We ran optB86b-vdW on a neutral vacancy on the O sublattice (VO) (site 4 of 4) in Sn5CdO6 (Pmm2) (24-atom cell) and found that its mean density of states in a window of roughly ±0.4 eV centred on EF is 0.136 states/eV per atom.
We ran GGA-PBEsol on a (100) film of Cs2NF (about 7 Å thick (on the ordered crystal's own axes)) and found that its electron affinity (EA) is 3.43 eV.
We ran PBE+D3(BJ) on a free-standing 2D crystal of BiSbSeTe2 (R3m) (3 layers) and found that its average nearest-neighbour interatomic distance is 3.014 Å, its separation of the outermost nuclei along the surface normal is 26.90 Å and its mean interlayer distance is 9.879 Å.
We ran r²SCAN on the (001) surface of Mg2LaNi (Cmcm) (8.2 Å film) and found that its work function Φ is 3.20 eV.
When a neutral Sc-on-Ga antisite (ScGa) in Al3Ga2ScN6 (C2/m) (36-atom cell) is calculated with GGA-PBE, the calculated largest spacing between adjacent energy levels near the Fermi level is 2.430 eV and the calculated occupied-unoccupied gap is 2.430 eV.
When GaInSSe (P-6m2) is calculated with rVV10, the calculated largest spacing between adjacent energy levels near the Fermi level is 0.294 eV and the calculated occupied-unoccupied gap is 0.294 eV.
Measurements on ZrN (Fm-3m) find a work function of 3.9 eV. We ran GGA-PBEsol on the (10-10) surface of zirconium(III) nitride (ZrN) (P6_3/mmc) (5.5 Å film) and found that its work function Φ is 3.47 eV.
We ran PET-OMAD-S (machine-learned potential) on a neutral Sn-on-Hg antisite (SnHg) in SnHgCdS4 (I-4) (35-atom cell, from the pure elements) and found that its defect formation energy is 0.34 eV.
We ran rev-vdW-DF2 on Ge2SeS (Pm) and found that its Debye temperature from elastic constants is 272.8 K.
We ran GGA-PBEsol on the CsCl-type OsTi(110) surface (13.0 Å film) and found that its work function Φ is 4.75 eV.
We ran DFT-LDA on the NbTaN2(11-20) surface (P-6m2) (8.9 Å film) and found that its work function Φ is 4.29 eV.
When IrCdSr3O6 (R-3c) is calculated with GGA-PBE, the calculated energy gap is 0.00 eV.